Relaxed structures from a DFT study of the reaction O-WF5* + HCOOH → O-WF4(O2CH)* + HF (co-reactant's ligand exchange; following O-H* + WF6 → O-WF5* + HF; the grafted W is bonded to one O of the surface) on α-cristobalite SiO2(101) with 4.9 single silanols per nm²

They can include metastable forms, forms that only their symmetry keeps from distorting, and reference structures, such as a clean host or a free molecule. Many lattices were held, and may come from another functional. Learned potentials proposed many of the starting structures, and made any amorphous part.

A slab (1 C, 5 F, 17 H, 66 O, 32 Si and 1 W atoms), relaxed in r2SCAN+rVV10 with the first 40 atoms held:
122
Lattice="12.8567 0 0 -2.0524 12.6918 0 0 0 25" pbc="T T F"
H 7.08 2.814 6
H 3.353 5.987 6
H -0.375 9.16 6
H 8.755 12.333 6
H 1.73 0.184 6.474
H 10.859 3.357 6.474
H 7.132 6.53 6.474
H 3.405 9.703 6.474
O 5.86 1.102 7.332
O 2.133 4.275 7.332
O 11.262 7.448 7.332
O 7.535 10.621 7.332
Si 6.589 2.542 7.355
Si 2.862 5.715 7.355
Si -0.866 8.888 7.355
Si 8.264 12.061 7.355
Si 2.254 0.294 7.843
O 9.266 0.518 7.774
Si 11.383 3.467 7.843
O 5.539 3.691 7.774
Si 7.656 6.64 7.843
O 1.812 6.864 7.774
Si 3.929 9.813 7.843
O 10.942 10.037 7.774
O 0 2.816 7.898
O 9.129 5.989 7.898
O 5.402 9.162 7.898
O 1.675 12.335 7.898
Si 5.232 0.017 8.345
O 2.383 1.84 8.29
Si 1.505 3.19 8.345
O 11.512 5.013 8.29
Si 10.634 6.363 8.345
O 7.785 8.186 8.29
Si 6.907 9.536 8.345
O 4.058 11.358 8.29
O 7.806 2.577 8.414
O 4.078 5.75 8.414
O 0.351 8.923 8.414
O 9.48 12.096 8.414
Si 9.11 1.722 8.844
O 10.41 2.679 8.868
Si 5.378 4.891 8.854
O 6.68 5.849 8.865
Si 1.65 8.066 8.854
O 2.954 9.021 8.866
Si 10.778 11.236 8.851
O -0.775 12.192 8.868
O 5.227 0.659 9.825
O 1.532 3.824 9.829
O 10.677 7.013 9.818
O 6.906 10.174 9.832
O 8.95 1.136 10.344
O 5.2 4.301 10.348
O 10.553 10.647 10.336
O 1.454 7.494 10.351
O 9.219 5.346 11.216
Si 4.587 0.416 11.285
O 0.143 2.147 11.289
Si 0.897 3.581 11.288
Si 10.009 6.76 11.258
O 5.515 8.511 11.309
Si 6.297 9.924 11.305
O 1.777 11.68 11.292
O -0.141 4.772 11.626
O 8.99 7.963 11.593
O 3.576 1.613 11.664
O 5.28 11.129 11.688
Si 9.476 1.374 11.855
Si 5.705 4.51 11.875
Si 1.966 7.678 11.879
Si 11.102 10.82 11.85
O -0.286 10.175 11.989
O 10.928 0.734 12.128
O 7.181 3.886 12.096
O 3.434 7.038 12.065
O 9.588 2.938 12.225
O 5.831 6.075 12.243
O -1.608 12.383 12.232
Si 8.718 4.295 12.347
O 2.096 9.236 12.29
O 5.807 0.473 12.352
Si 12.485 1.072 12.39
O 2.061 3.625 12.408
O 11.166 6.767 12.388
Si 4.964 7.432 12.397
O 7.488 9.969 12.395
Si 1.228 10.597 12.375
Si 5.083 12.345 12.72
O 8.425 0.608 12.824
Si 3.377 2.763 12.796
O 4.672 3.73 12.842
Si -0.366 5.916 12.754
O 0.918 6.894 12.833
Si 8.788 9.075 12.757
O 10.075 10.054 12.84
O 8.923 4.963 13.82
O 1.333 11.296 13.827
O -0.171 1.671 13.893
O 5.063 8.036 13.893
H 0.741 1.665 14.221
O 3.01 2.128 14.242
H 9.812 4.882 14.194
O -0.73 5.241 14.19
O 8.454 8.349 14.17
O 4.802 11.724 14.226
H 8.758 7.442 14.292
H 5.937 8.197 14.268
H -0.165 4.529 14.509
H 1.789 10.879 14.568
H 3.635 1.547 14.697
F 6.728 1.37 15.064
H 8.102 2.145 15.372
O 9.09 2.127 15.479
H 10.523 0.74 15.682
C 9.439 0.895 15.671
O 6.637 12.621 15.836
F 4.765 0.43 15.89
W 4.413 12.317 15.926
F 3.173 10.896 15.982
F 5.269 11.034 16.941
F 6.713 0.667 17.446

A slab (1 C, 5 F, 17 H, 66 O, 32 Si and 1 W atoms), relaxed in r2SCAN+rVV10 with the first 40 atoms held:
122
Lattice="12.8567 0 0 -2.0524 12.6918 0 0 0 25" pbc="T T F"
H 7.08 2.814 6
H 3.353 5.987 6
H -0.375 9.16 6
H 8.755 12.333 6
H 1.73 0.184 6.474
H 10.859 3.357 6.474
H 7.132 6.53 6.474
H 3.405 9.703 6.474
O 5.86 1.102 7.332
O 2.133 4.275 7.332
O 11.262 7.448 7.332
O 7.535 10.621 7.332
Si 6.589 2.542 7.355
Si 2.862 5.715 7.355
Si -0.866 8.888 7.355
Si 8.264 12.061 7.355
Si 2.254 0.294 7.843
O 9.266 0.518 7.774
Si 11.383 3.467 7.843
O 5.539 3.691 7.774
Si 7.656 6.64 7.843
O 1.812 6.864 7.774
Si 3.929 9.813 7.843
O 10.942 10.037 7.774
O 0 2.816 7.898
O 9.129 5.989 7.898
O 5.402 9.162 7.898
O 1.675 12.335 7.898
Si 5.232 0.017 8.345
O 2.383 1.84 8.29
Si 1.505 3.19 8.345
O 11.512 5.013 8.29
Si 10.634 6.363 8.345
O 7.785 8.186 8.29
Si 6.907 9.536 8.345
O 4.058 11.358 8.29
O 7.806 2.577 8.414
O 4.078 5.75 8.414
O 0.351 8.923 8.414
O 9.48 12.096 8.414
Si 9.11 1.725 8.846
Si 5.373 4.892 8.847
O 10.411 2.678 8.868
O 6.681 5.843 8.867
Si 1.65 8.064 8.851
O 2.953 9.023 8.866
Si 10.778 11.237 8.853
O -0.772 12.189 8.867
O 5.238 0.631 9.845
O 1.536 3.846 9.813
O 10.673 6.982 9.836
O 6.95 10.17 9.829
O 5.141 4.293 10.326
O 1.457 7.474 10.338
O 10.56 10.666 10.348
O 8.94 1.167 10.357
O 0.17 2.119 11.225
Si 4.603 0.389 11.312
Si 0.91 3.564 11.268
O 9.259 5.333 11.305
Si 10.065 6.738 11.308
O 5.557 8.464 11.255
Si 6.326 9.88 11.283
O 1.781 11.661 11.308
O -0.145 4.729 11.635
O 9.048 7.946 11.649
O 5.29 11.083 11.627
O 3.606 1.589 11.701
Si 5.704 4.476 11.831
Si 9.474 1.378 11.869
O 7.169 3.803 11.943
Si 1.987 7.649 11.858
Si 11.101 10.834 11.867
O 3.466 7.025 12.019
O -0.296 10.163 12.011
O 10.936 0.749 12.095
O 5.868 6.036 12.211
O 9.551 2.919 12.334
Si 4.999 7.393 12.35
O 2.098 9.21 12.263
O -1.605 12.393 12.268
O 5.817 0.387 12.401
Si 12.493 1.092 12.363
O 2.089 3.598 12.364
Si 8.658 4.275 12.366
O 11.235 6.739 12.42
O 7.485 9.931 12.406
Si 1.23 10.567 12.368
Si 5.114 12.271 12.683
O 8.425 0.572 12.821
Si 3.398 2.76 12.813
O 4.699 3.724 12.846
Si -0.303 5.863 12.791
O 0.963 6.868 12.826
Si 8.806 9.07 12.789
O 10.071 10.077 12.859
O -0.184 1.787 13.827
O 8.71 4.987 13.824
O 5.11 8.017 13.839
O 1.407 11.262 13.82
H 0.705 1.774 14.21
O -0.463 5.185 14.247
H 5.986 8.114 14.232
O 8.467 8.376 14.217
O 5.01 11.58 14.191
O 3.079 2.142 14.267
H -0.541 4.226 14.284
H 8.843 7.503 14.384
H 8.34 4.457 14.549
H 1.254 10.756 14.621
H 3.719 2.312 14.982
H 9.035 1.669 15.363
O 7.452 2.95 15.427
C 7.968 1.852 15.56
F 7.23 11.855 15.6
H 5.874 2.922 15.809
O 7.292 0.808 15.959
F 5.818 9.764 16.045
W 5.433 11.554 15.969
F 4.96 2.844 16.084
F 3.676 11.291 16.458
F 5.831 11.769 17.768

A slab (1 C, 5 F, 17 H, 66 O, 32 Si and 1 W atoms), relaxed in r2SCAN+rVV10 with the first 40 atoms held:
122
Lattice="12.8567 0 0 -2.0524 12.6918 0 0 0 25" pbc="T T F"
H 7.08 2.814 6
H 3.353 5.987 6
H -0.375 9.16 6
H 8.755 12.333 6
H 1.73 0.184 6.474
H 10.859 3.357 6.474
H 7.132 6.53 6.474
H 3.405 9.703 6.474
O 5.86 1.102 7.332
O 2.133 4.275 7.332
O 11.262 7.448 7.332
O 7.535 10.621 7.332
Si 6.589 2.542 7.355
Si 2.862 5.715 7.355
Si -0.866 8.888 7.355
Si 8.264 12.061 7.355
Si 2.254 0.294 7.843
O 9.266 0.518 7.774
Si 11.383 3.467 7.843
O 5.539 3.691 7.774
Si 7.656 6.64 7.843
O 1.812 6.864 7.774
Si 3.929 9.813 7.843
O 10.942 10.037 7.774
O 0 2.816 7.898
O 9.129 5.989 7.898
O 5.402 9.162 7.898
O 1.675 12.335 7.898
Si 5.232 0.017 8.345
O 2.383 1.84 8.29
Si 1.505 3.19 8.345
O 11.512 5.013 8.29
Si 10.634 6.363 8.345
O 7.785 8.186 8.29
Si 6.907 9.536 8.345
O 4.058 11.358 8.29
O 7.806 2.577 8.414
O 4.078 5.75 8.414
O 0.351 8.923 8.414
O 9.48 12.096 8.414
Si 9.108 1.723 8.848
Si 1.651 8.068 8.847
O 10.41 2.677 8.866
Si 5.376 4.89 8.852
O 6.679 5.846 8.866
O 2.957 9.02 8.868
Si 10.778 11.236 8.852
O -0.773 12.189 8.867
O 5.281 0.642 9.831
O 1.514 3.836 9.828
O 10.671 7.011 9.819
O 6.917 10.156 9.84
O 8.936 1.152 10.349
O 5.169 4.287 10.336
O 1.446 7.5 10.345
O 10.56 10.643 10.337
O 9.246 5.32 11.226
Si 4.645 0.366 11.284
O 0.215 2.087 11.268
Si 0.932 3.535 11.302
Si 10.037 6.731 11.27
O 5.576 8.46 11.33
Si 6.337 9.883 11.32
O 1.856 11.621 11.266
O 3.611 1.546 11.638
O -0.134 4.682 11.721
O 9.019 7.918 11.654
O 5.302 11.072 11.715
Si -1.723 10.797 11.845
Si 9.497 1.359 11.856
Si 5.718 4.445 11.852
Si 2 7.665 11.855
O 10.954 0.706 12.04
O 7.2 3.816 11.988
O 3.466 7.012 11.994
O -0.251 10.14 11.95
O 9.607 2.914 12.269
Si 8.715 4.258 12.336
O 5.856 6.004 12.25
O 2.119 9.208 12.323
O -1.585 12.35 12.256
O 5.835 0.411 12.389
Si 12.498 1.042 12.375
O 2.133 3.592 12.38
O 11.225 6.728 12.366
Si 4.996 7.363 12.383
O 7.533 9.946 12.405
Si 1.255 10.584 12.36
Si 5.13 12.302 12.736
O 8.455 0.578 12.821
Si 3.413 2.687 12.776
O 4.716 3.646 12.838
Si -0.309 5.895 12.773
O 0.976 6.865 12.821
Si 8.829 9.055 12.793
O 10.139 10.004 12.845
O 8.933 4.873 13.824
O 1.354 11.33 13.788
O -0.24 1.68 13.857
O 5.197 7.888 13.896
H 8.604 5.758 14.026
H 0.644 1.787 14.232
O 3.054 1.992 14.197
O 8.598 8.302 14.212
O -0.48 5.397 14.322
O 4.939 11.697 14.257
H 3.396 1.105 14.368
H 4.497 8.368 14.355
H 11.595 4.866 14.521
H -0.462 8.478 14.482
H 1.087 10.794 14.576
H 7.842 8.581 14.742
C 0.209 8.547 15.358
F 3.678 9.646 15.352
H 0.014 6.665 15.499
O 0.714 9.59 15.714
F 6.199 10.014 15.85
O 0.418 7.413 15.996
W 4.688 11.096 15.97
F 3.149 12.09 16.158
F 5.71 12.453 16.674
F 4.433 10.45 17.681

A slab (1 C, 5 F, 17 H, 66 O, 32 Si and 1 W atoms), relaxed in r2SCAN+rVV10 with the first 40 atoms held:
122
Lattice="12.8567 0 0 -2.0524 12.6918 0 0 0 25" pbc="T T F"
H 7.08 2.814 6
H 3.353 5.987 6
H -0.375 9.16 6
H 8.755 12.333 6
H 1.73 0.184 6.474
H 10.859 3.357 6.474
H 7.132 6.53 6.474
H 3.405 9.703 6.474
O 5.86 1.102 7.332
O 2.133 4.275 7.332
O 11.262 7.448 7.332
O 7.535 10.621 7.332
Si 6.589 2.542 7.355
Si 2.862 5.715 7.355
Si -0.866 8.888 7.355
Si 8.264 12.061 7.355
Si 2.254 0.294 7.843
O 9.266 0.518 7.774
Si 11.383 3.467 7.843
O 5.539 3.691 7.774
Si 7.656 6.64 7.843
O 1.812 6.864 7.774
Si 3.929 9.813 7.843
O 10.942 10.037 7.774
O 0 2.816 7.898
O 9.129 5.989 7.898
O 5.402 9.162 7.898
O 1.675 12.335 7.898
Si 5.232 0.017 8.345
O 2.383 1.84 8.29
Si 1.505 3.19 8.345
O 11.512 5.013 8.29
Si 10.634 6.363 8.345
O 7.785 8.186 8.29
Si 6.907 9.536 8.345
O 4.058 11.358 8.29
O 7.806 2.577 8.414
O 4.078 5.75 8.414
O 0.351 8.923 8.414
O 9.48 12.096 8.414
Si 9.11 1.724 8.847
O 10.41 2.679 8.865
Si 5.378 4.893 8.857
O 6.68 5.849 8.864
Si 1.648 8.065 8.85
O 2.955 9.019 8.868
Si 10.778 11.237 8.854
O -0.773 12.19 8.867
O 5.252 0.631 9.839
O 1.542 3.841 9.819
O 10.669 7.015 9.818
O 6.907 10.153 9.839
O 1.429 7.479 10.338
O 10.55 10.667 10.347
O 8.945 1.156 10.351
O 5.192 4.323 10.359
O 0.154 2.114 11.214
O 9.171 5.359 11.19
Si 9.981 6.762 11.248
Si 4.593 0.395 11.291
Si 0.884 3.559 11.26
O 5.473 8.521 11.331
Si 6.28 9.922 11.306
O 1.769 11.669 11.312
O 3.585 1.609 11.621
O -0.181 4.726 11.599
O 8.976 7.975 11.587
O 5.278 11.152 11.648
Si 9.461 1.407 11.866
Si 5.672 4.523 11.896
Si 1.914 7.659 11.87
Si 11.075 10.833 11.872
O -0.315 10.183 12.015
O 10.916 0.776 12.126
O 7.149 3.912 12.126
O 3.385 7.026 12.065
O 9.565 2.973 12.234
Si 8.689 4.327 12.349
O 5.78 6.086 12.291
O 2.046 9.211 12.29
O -1.638 12.393 12.277
O 5.778 0.441 12.403
Si 12.477 1.101 12.372
O 2.042 3.61 12.388
O 11.133 6.731 12.384
Si 4.904 7.44 12.405
O 7.451 9.954 12.417
Si 1.205 10.593 12.393
Si -0.406 5.863 12.733
Si 5.09 12.343 12.712
O 8.393 0.648 12.819
Si 3.353 2.739 12.763
O 4.635 3.722 12.845
O 0.866 6.858 12.81
Si 8.764 9.069 12.769
O 10.039 10.062 12.845
O -0.147 1.814 13.819
O 8.911 5.033 13.802
O 1.391 11.279 13.847
O 4.948 8.07 13.905
H 0.756 1.762 14.17
O 2.98 2.034 14.181
H 9.808 4.975 14.164
O -0.733 5.157 14.166
O 8.446 8.323 14.171
O 4.936 11.681 14.211
H -0.395 4.262 14.301
H 8.701 7.396 14.258
H 5.805 8.271 14.304
H 3.444 1.227 14.434
H 1.3 10.634 14.577
H 3.103 8.138 15.076
O 0.878 9.022 15.319
O 2.494 7.435 15.378
C 1.261 7.893 15.526
F 3.573 10.064 15.849
H 0.598 7.088 15.872
F 6.149 10.014 15.871
W 4.889 11.366 16.016
F 3.563 12.639 16.235
F 6.214 12.614 16.306
F 4.855 11.1 17.847

A slab (1 C, 5 F, 17 H, 66 O, 32 Si and 1 W atoms), relaxed in r2SCAN+rVV10 with the first 40 atoms held:
122
Lattice="12.8567 0 0 -2.0524 12.6918 0 0 0 25" pbc="T T F"
H 7.08 2.814 6
H 3.353 5.987 6
H -0.375 9.16 6
H 8.755 12.333 6
H 1.73 0.184 6.474
H 10.859 3.357 6.474
H 7.132 6.53 6.474
H 3.405 9.703 6.474
O 5.86 1.102 7.332
O 2.133 4.275 7.332
O 11.262 7.448 7.332
O 7.535 10.621 7.332
Si 6.589 2.542 7.355
Si 2.862 5.715 7.355
Si -0.866 8.888 7.355
Si 8.264 12.061 7.355
Si 2.254 0.294 7.843
O 9.266 0.518 7.774
Si 11.383 3.467 7.843
O 5.539 3.691 7.774
Si 7.656 6.64 7.843
O 1.812 6.864 7.774
Si 3.929 9.813 7.843
O 10.942 10.037 7.774
O 0 2.816 7.898
O 9.129 5.989 7.898
O 5.402 9.162 7.898
O 1.675 12.335 7.898
Si 5.232 0.017 8.345
O 2.383 1.84 8.29
Si 1.505 3.19 8.345
O 11.512 5.013 8.29
Si 10.634 6.363 8.345
O 7.785 8.186 8.29
Si 6.907 9.536 8.345
O 4.058 11.358 8.29
O 7.806 2.577 8.414
O 4.078 5.75 8.414
O 0.351 8.923 8.414
O 9.48 12.096 8.414
Si 9.107 1.72 8.845
Si 10.776 11.238 8.846
O 10.408 2.676 8.866
Si 5.378 4.891 8.854
O 6.68 5.848 8.866
Si 1.65 8.066 8.853
O 2.955 9.02 8.869
O -0.773 12.189 8.867
O 5.282 0.662 9.824
O 1.532 3.828 9.83
O 10.648 7.021 9.815
O 6.93 10.164 9.835
O 8.926 1.114 10.331
O 5.187 4.304 10.347
O 10.544 10.644 10.328
O 1.461 7.501 10.361
O 1.815 11.675 11.229
Si 4.641 0.402 11.277
O 0.176 2.153 11.31
Si 0.944 3.575 11.311
O 9.273 5.344 11.276
Si 10.035 6.769 11.283
O 5.561 8.478 11.304
Si 6.332 9.896 11.306
O 3.627 1.592 11.651
O -0.064 4.781 11.69
O 9.019 7.961 11.668
O 5.299 11.092 11.675
Si 9.495 1.333 11.831
Si -1.73 10.833 11.823
Si 5.735 4.485 11.863
Si 2.001 7.708 11.873
O -0.263 10.165 11.927
O 10.95 0.673 12.02
O 7.215 3.861 12.015
O 3.458 7.057 12.064
O 9.627 2.897 12.185
O -1.565 12.39 12.206
Si 8.746 4.243 12.347
O 5.845 6.044 12.26
O 11.251 6.811 12.344
O 2.118 9.263 12.294
Si 1.239 10.623 12.314
O 5.826 0.41 12.388
Si 12.481 1.057 12.375
O 2.136 3.612 12.399
Si 5.001 7.412 12.399
O 7.511 9.952 12.409
Si 5.125 12.298 12.72
O 8.447 0.58 12.816
Si 3.431 2.73 12.793
O 4.732 3.687 12.848
Si -0.321 5.935 12.782
Si 8.83 9.103 12.806
O 10.136 10.067 12.85
O 0.946 6.973 12.884
O 1.35 11.385 13.742
O 12.561 1.625 13.885
O 8.892 4.82 13.856
O 5.101 8.034 13.889
H 0.569 1.853 14.247
O 3.08 2.063 14.228
O -0.596 5.27 14.232
O 4.926 11.655 14.228
H 9.733 4.645 14.291
H 5.966 8.095 14.313
O 8.524 8.485 14.268
H 0.537 8.081 14.393
H 3.586 1.298 14.523
H 1.331 10.817 14.521
H 9.235 8.01 14.721
H -0.935 5.921 14.869
O 0.228 8.879 14.884
O 11.205 7.694 15.267
C -1.012 8.724 15.317
F 3.165 10.063 15.503
H -1.401 9.658 15.74
F 3.125 12.641 15.848
W 4.444 11.329 15.966
F 5.689 9.982 16.156
F 5.654 12.569 16.598
F 3.917 11.088 17.728

A slab (1 C, 5 F, 17 H, 66 O, 32 Si and 1 W atoms), relaxed in r2SCAN+rVV10 with the first 40 atoms held:
122
Lattice="12.8567 0 0 -2.0524 12.6918 0 0 0 25" pbc="T T F"
H 7.08 2.814 6
H 3.353 5.987 6
H -0.375 9.16 6
H 8.755 12.333 6
H 1.73 0.184 6.474
H 10.859 3.357 6.474
H 7.132 6.53 6.474
H 3.405 9.703 6.474
O 5.86 1.102 7.332
O 2.133 4.275 7.332
O 11.262 7.448 7.332
O 7.535 10.621 7.332
Si 6.589 2.542 7.355
Si 2.862 5.715 7.355
Si -0.866 8.888 7.355
Si 8.264 12.061 7.355
Si 2.254 0.294 7.843
O 9.266 0.518 7.774
Si 11.383 3.467 7.843
O 5.539 3.691 7.774
Si 7.656 6.64 7.843
O 1.812 6.864 7.774
Si 3.929 9.813 7.843
O 10.942 10.037 7.774
O 0 2.816 7.898
O 9.129 5.989 7.898
O 5.402 9.162 7.898
O 1.675 12.335 7.898
Si 5.232 0.017 8.345
O 2.383 1.84 8.29
Si 1.505 3.19 8.345
O 11.512 5.013 8.29
Si 10.634 6.363 8.345
O 7.785 8.186 8.29
Si 6.907 9.536 8.345
O 4.058 11.358 8.29
O 7.806 2.577 8.414
O 4.078 5.75 8.414
O 0.351 8.923 8.414
O 9.48 12.096 8.414
Si 9.105 1.721 8.844
O 10.411 2.671 8.867
Si 5.382 4.893 8.854
O 6.68 5.852 8.866
Si 1.65 8.066 8.859
O 2.956 9.02 8.867
Si 10.776 11.237 8.853
O -0.772 12.189 8.868
O 5.293 0.642 9.829
O 1.516 3.799 9.848
O 10.668 7.032 9.806
O 6.918 10.172 9.831
O 8.883 1.137 10.332
O 10.541 10.659 10.341
O 5.218 4.306 10.352
O 1.455 7.515 10.367
O 9.277 5.311 11.2
Si 10.021 6.749 11.25
O 1.777 11.648 11.217
Si 4.62 0.364 11.26
Si 0.917 3.557 11.33
O 5.522 8.485 11.279
Si 6.302 9.898 11.294
O 0.158 2.13 11.36
O 3.602 1.568 11.594
O 8.969 7.919 11.609
O -0.091 4.756 11.714
O 5.272 11.096 11.67
Si 9.457 1.341 11.831
Si 5.737 4.508 11.877
Si 1.957 7.692 11.901
Si 11.071 10.824 11.862
O 10.898 0.649 11.976
O -0.308 10.181 11.979
O 7.217 3.909 12.102
O 3.43 7.066 12.086
O 9.604 2.897 12.217
Si 8.77 4.276 12.348
O 5.816 6.066 12.274
O 11.199 6.792 12.347
O 2.07 9.253 12.33
Si 1.203 10.613 12.328
O -1.643 12.373 12.289
O 5.776 0.382 12.4
Si 12.406 1.05 12.412
O 2.122 3.565 12.421
Si 4.969 7.436 12.396
O 7.476 9.939 12.399
Si 3.444 2.698 12.737
Si 5.094 12.296 12.72
O 8.399 0.596 12.814
O 4.711 3.689 12.828
Si -0.366 5.932 12.804
Si 8.775 9.042 12.764
O 10.065 10.014 12.837
O 0.927 6.906 12.867
O 1.332 11.412 13.748
O 9.005 4.958 13.806
O 12.373 1.612 13.916
O 5.095 8.08 13.876
H 9.917 4.939 14.14
H 3.38 0.956 14.167
O 3.271 1.921 14.174
O -0.809 5.342 14.241
O 8.427 8.334 14.184
O 4.914 11.653 14.232
H 0.192 2.185 14.31
H 8.772 7.447 14.34
H 5.977 8.184 14.256
H 1.631 10.906 14.514
H -0.223 4.722 14.726
O 0.882 3.595 15.367
H 2.992 2.608 15.632
F 3.097 10.225 15.606
F 5.279 0.091 15.879
W 4.485 11.417 15.998
F 5.631 9.988 16.189
C 1.66 3.774 16.294
O 2.807 3.174 16.44
F 5.785 12.604 16.535
H 1.454 4.481 17.109
F 4.007 11.262 17.782

A slab (5 F, 15 H, 64 O, 32 Si and 1 W atoms), relaxed in r2SCAN+rVV10 with the first 40 atoms held:
117
Lattice="12.8567 0 0 -2.0524 12.6918 0 0 0 25" pbc="T T F"
H 7.08 2.814 6
H 3.353 5.987 6
H -0.375 9.16 6
H 8.755 12.333 6
H 1.73 0.184 6.474
H 10.859 3.357 6.474
H 7.132 6.53 6.474
H 3.405 9.703 6.474
O 5.86 1.102 7.332
O 2.133 4.275 7.332
O 11.262 7.448 7.332
O 7.535 10.621 7.332
Si 6.589 2.542 7.355
Si 2.862 5.715 7.355
Si -0.866 8.888 7.355
Si 8.264 12.061 7.355
Si 2.254 0.294 7.843
O 9.266 0.518 7.774
Si 11.383 3.467 7.843
O 5.539 3.691 7.774
Si 7.656 6.64 7.843
O 1.812 6.864 7.774
Si 3.929 9.813 7.843
O 10.942 10.037 7.774
O 0 2.816 7.898
O 9.129 5.989 7.898
O 5.402 9.162 7.898
O 1.675 12.335 7.898
Si 5.232 0.017 8.345
O 2.383 1.84 8.29
Si 1.505 3.19 8.345
O 11.512 5.013 8.29
Si 10.634 6.363 8.345
O 7.785 8.186 8.29
Si 6.907 9.536 8.345
O 4.058 11.358 8.29
O 7.806 2.577 8.414
O 4.078 5.75 8.414
O 0.351 8.923 8.414
O 9.48 12.096 8.414
Si 9.11 1.722 8.848
Si 10.776 11.237 8.85
O 10.41 2.678 8.866
Si 5.379 4.892 8.855
O 6.68 5.849 8.865
Si 1.65 8.065 8.855
O 2.954 9.021 8.867
O -0.773 12.188 8.868
O 5.248 0.635 9.838
O 1.541 3.829 9.826
O 10.672 7.018 9.816
O 6.912 10.169 9.833
O 10.527 10.659 10.335
O 8.943 1.15 10.351
O 5.2 4.309 10.351
O 1.45 7.492 10.352
O 0.14 2.125 11.238
O 9.209 5.343 11.199
Si 4.585 0.396 11.288
Si 0.889 3.562 11.273
Si 9.999 6.756 11.253
O 5.486 8.512 11.292
Si 6.284 9.915 11.295
O 1.75 11.674 11.283
O 3.587 1.611 11.639
O -0.155 4.748 11.612
O 8.979 7.957 11.596
O 5.272 11.133 11.655
Si 9.461 1.387 11.868
Si 5.692 4.521 11.883
Si 1.938 7.67 11.888
Si 11.065 10.825 11.853
O -0.326 10.167 11.97
O 10.915 0.751 12.125
O 7.169 3.908 12.117
O 3.412 7.052 12.093
O 9.571 2.95 12.243
O 5.805 6.085 12.258
O 2.047 9.23 12.305
O -1.634 12.383 12.253
O 5.772 0.423 12.4
Si 12.474 1.086 12.376
O 2.047 3.6 12.402
Si 8.71 4.313 12.353
O 11.158 6.755 12.38
Si 4.945 7.446 12.401
O 7.459 9.951 12.401
Si 1.183 10.594 12.356
Si -0.385 5.884 12.746
Si 5.083 12.326 12.712
O 8.391 0.625 12.82
Si 3.371 2.749 12.778
O 4.654 3.731 12.838
O 0.894 6.869 12.832
Si 8.765 9.064 12.762
O 10.044 10.053 12.841
O -0.152 1.758 13.84
O 8.935 5.016 13.807
O 1.294 11.308 13.807
O 5.07 8.079 13.885
H 9.841 4.975 14.15
H 0.747 1.695 14.195
O 3.022 2.077 14.214
O -0.759 5.183 14.168
O 8.43 8.337 14.174
O 4.897 11.673 14.219
H 8.726 7.426 14.291
H 5.951 8.183 14.267
H -0.334 4.345 14.383
H 3.608 1.401 14.576
H 1.57 10.775 14.56
F 5.207 0.188 15.737
F 3.114 10.288 15.687
W 4.448 11.556 15.991
F 5.636 10.187 16.303
F 7.758 0.133 16.439
F 3.955 11.55 17.777

A slab (1 C, 4 F, 16 H, 66 O, 32 Si and 1 W atoms), relaxed in r2SCAN+rVV10 with the first 40 atoms held:
120
Lattice="12.8567 0 0 -2.0524 12.6918 0 0 0 25" pbc="T T F"
H 7.08 2.814 6
H 3.353 5.987 6
H -0.375 9.16 6
H 8.755 12.333 6
H 1.73 0.184 6.474
H 10.859 3.357 6.474
H 7.132 6.53 6.474
H 3.405 9.703 6.474
O 5.86 1.102 7.332
O 2.133 4.275 7.332
O 11.262 7.448 7.332
O 7.535 10.621 7.332
Si 6.589 2.542 7.355
Si 2.862 5.715 7.355
Si -0.866 8.888 7.355
Si 8.264 12.061 7.355
Si 2.254 0.294 7.843
O 9.266 0.518 7.774
Si 11.383 3.467 7.843
O 5.539 3.691 7.774
Si 7.656 6.64 7.843
O 1.812 6.864 7.774
Si 3.929 9.813 7.843
O 10.942 10.037 7.774
O 0 2.816 7.898
O 9.129 5.989 7.898
O 5.402 9.162 7.898
O 1.675 12.335 7.898
Si 5.232 0.017 8.345
O 2.383 1.84 8.29
Si 1.505 3.19 8.345
O 11.512 5.013 8.29
Si 10.634 6.363 8.345
O 7.785 8.186 8.29
Si 6.907 9.536 8.345
O 4.058 11.358 8.29
O 7.806 2.577 8.414
O 4.078 5.75 8.414
O 0.351 8.923 8.414
O 9.48 12.096 8.414
Si 9.11 1.723 8.847
O 10.41 2.679 8.866
Si 5.378 4.891 8.854
O 6.679 5.849 8.865
Si 1.65 8.066 8.856
O 2.954 9.02 8.866
Si 10.775 11.237 8.85
O -0.773 12.187 8.868
O 5.256 0.637 9.837
O 1.541 3.834 9.823
O 10.67 7.017 9.817
O 6.906 10.163 9.835
O 8.946 1.15 10.35
O 5.196 4.297 10.345
O 10.516 10.66 10.334
O 1.457 7.501 10.358
O 0.147 2.124 11.231
O 9.195 5.354 11.2
Si 4.596 0.395 11.287
Si 0.89 3.564 11.27
Si 9.995 6.761 11.254
O 5.48 8.527 11.325
Si 6.282 9.93 11.301
O 1.774 11.667 11.284
O 3.586 1.604 11.628
O -0.157 4.746 11.613
O 8.98 7.966 11.596
O 5.278 11.154 11.655
Si 11.063 10.824 11.849
Si 9.464 1.396 11.865
Si 5.687 4.509 11.876
Si 1.929 7.683 11.898
O -0.328 10.161 11.944
O 10.919 0.758 12.122
O 7.165 3.902 12.112
O 3.403 7.067 12.125
O 9.579 2.961 12.23
O 5.795 6.077 12.236
Si 8.705 4.315 12.35
O 2.034 9.238 12.332
O -1.634 12.382 12.25
O 5.775 0.434 12.407
Si 12.478 1.088 12.371
O 2.052 3.603 12.396
O 11.154 6.751 12.383
Si 4.946 7.439 12.411
O 7.462 9.966 12.402
Si 1.17 10.61 12.358
Si -0.389 5.881 12.75
Si 5.089 12.34 12.724
O 8.394 0.645 12.821
Si 3.368 2.738 12.769
O 4.651 3.721 12.837
O 0.89 6.868 12.836
Si 8.763 9.073 12.763
O 10.048 10.053 12.845
O -0.143 1.767 13.832
O 8.921 5.009 13.808
O 1.251 11.357 13.791
O 5.089 8.023 13.918
H 0.76 1.712 14.181
O 3.012 2.052 14.198
H 9.82 4.954 14.166
O -0.747 5.171 14.171
O 8.408 8.342 14.169
O 4.923 11.679 14.221
H -0.364 4.303 14.345
H 8.738 7.446 14.308
H 5.98 8.185 14.258
H 3.524 1.288 14.493
H 1.109 10.786 14.569
O 1.259 9.183 15.515
O 3.363 9.903 15.499
C 2.434 8.95 15.612
H 2.871 7.957 15.775
F 3.117 12.561 15.915
W 4.51 11.32 15.975
F 5.943 10.159 16.153
F 5.599 12.67 16.599
F 4.034 10.992 17.743
